a shorted capacitor of polar (Pca21) ZrO2 (001) between Hf(0001) electrodes, 8 cation planes thick, hcp Hf strained to fit the film, abrupt single-domain model, polarization counted from cubic fluorite, planes counted from the interface that the polarization points away from by r2SCAN+rVV10 (remark: not checked against measurements) => mean cation Bader charge in cation plane 7 2.54 e, mean cation Bader charge in cation plane 8 2.05 e
shorted MIM capacitor with a wurtzite AlN(0001) dielectric and Cr(001) electrodes, 8 cation planes thick, bcc Cr strained to fit the film, abrupt single-domain model, planes counted from the interface that the polarization points away from by r2SCAN+rVV10 (remark: not checked against measurements) => mean cation Bader charge in cation plane 7 2.39 e, mean cation Bader charge in cation plane 8 1.99 e
shorted MIM capacitor with a wurtzite Al0.67Sc0.33N(0001) dielectric and Mo(110) electrodes, 8 cation planes thick, ordered alloy with zigzag chains of the rarer cation, bcc Mo strained to fit the film, abrupt single-domain model, with Al in place of all the outermost cations at its top interface, polarized toward the top interface, planes counted from the interface that the polarization points away from by r2SCAN+rVV10 (remark: not checked against measurements) => mean cation Bader charge in cation plane 7 2.22 e, mean cation Bader charge in cation plane 8 2.13 e
a shorted capacitor of polar (Pca21) ZrO2 (001) between W(110) electrodes, 8 cation planes thick, bcc W strained to fit the film, abrupt single-domain model, polarization counted from cubic fluorite, with 1 O removed for each outermost cation at its top interface, polarized away from the top interface, planes counted from the interface that the polarization points away from by r2SCAN+rVV10 (remark: not checked against measurements) => mean cation Bader charge in cation plane 7 2.67 e, mean cation Bader charge in cation plane 8 2.28 e